Relaxed structures from a DFT study of the reaction SiHCl3* → SiCl3* + H* on Si-terminated tetragonal MoSi2(112) precovered with 6.5 Br per nm²

They can include metastable forms and reference structures, such as a clean host or a free molecule. Learned potentials proposed many of the starting structures, and made any amorphous part.

A slab (Br8Mo24Si60), relaxed in rev-vdW-DF2 with the first 48 atoms held:
92
Lattice="12.8556 0 0 -3.222 9.6417 0 0 0 27.5" pbc="T T F"
Si 3.178 3.18 6
Si 9.606 3.18 6
Si -0.039 6.394 6
Si 6.389 6.394 6
Si 3.172 9.608 6
Si 9.6 9.608 6
Si 5.609 2.397 6.673
Si 12.036 2.397 6.673
Si 2.392 5.611 6.673
Si 8.82 5.611 6.673
Si -0.825 8.825 6.673
Si 5.603 8.825 6.673
Mo 1.581 1.583 7.321
Mo 8.009 1.583 7.321
Mo 4.793 4.797 7.321
Mo 11.22 4.797 7.321
Mo 1.576 8.011 7.321
Mo 8.004 8.011 7.321
Si 3.982 0.769 7.968
Si 10.41 0.769 7.968
Si 0.765 3.983 7.968
Si 7.193 3.983 7.968
Si 3.977 7.197 7.968
Si 10.404 7.197 7.968
Si 3.196 3.199 8.641
Si 9.624 3.199 8.641
Si -0.02 6.413 8.641
Si 6.407 6.413 8.641
Si 3.191 9.627 8.641
Si 9.619 9.627 8.641
Mo 5.597 2.385 9.289
Mo 12.024 2.385 9.289
Mo 2.38 5.599 9.289
Mo 8.808 5.599 9.289
Mo -0.836 8.813 9.289
Mo 5.591 8.813 9.289
Si 1.57 1.571 9.937
Si 7.997 1.571 9.937
Si 4.781 4.785 9.937
Si 11.209 4.785 9.937
Si 1.564 7.999 9.937
Si 7.992 7.999 9.937
Si 4 0.787 10.609
Si 10.428 0.787 10.609
Si 0.784 4.001 10.609
Si 7.212 4.001 10.609
Si 3.995 7.215 10.609
Si 10.423 7.215 10.609
Mo 9.608 3.199 11.239
Mo 3.184 3.202 11.266
Mo -0.025 6.388 11.271
Mo 6.408 6.386 11.27
Mo 3.2 9.629 11.254
Mo 9.617 9.618 11.279
Si 11.985 2.418 11.844
Si 5.617 2.397 11.867
Si 2.407 5.61 11.855
Si 8.755 5.657 11.872
Si -0.827 8.822 11.87
Si 5.624 8.821 11.865
Si 8.032 1.61 12.597
Si -1.472 4.747 12.6
Si 1.617 1.568 12.726
Si 4.814 4.777 12.697
Si 1.606 8.008 12.733
Si 8.011 7.995 12.791
Mo 4.02 0.78 13.108
Mo 4.003 7.222 13.093
Mo 10.42 0.799 13.158
Mo 0.848 4.02 13.249
Mo -2.372 7.244 13.212
Mo 7.222 3.932 13.267
Si 3.273 3.128 13.848
Si 0.066 6.389 13.831
Si 6.296 6.594 13.848
Si 9.665 9.496 13.849
Si 3.214 9.555 13.829
Si 9.526 4.885 13.991
Si -0.542 2.07 14.242
Si 5.717 2.19 14.487
Si 9.303 2.616 14.511
Si 2.76 5.505 14.459
Si -0.44 8.709 14.47
Si 5.608 8.903 14.512
Br 6.653 5.154 15.655
Br 9.948 6.396 15.778
Br 0.153 3.368 15.996
Br 5.482 2.075 16.744
Br 2.705 5.658 16.723
Br -0.522 8.807 16.734
Br 9.2 2.623 16.783
Br 5.62 8.615 16.764
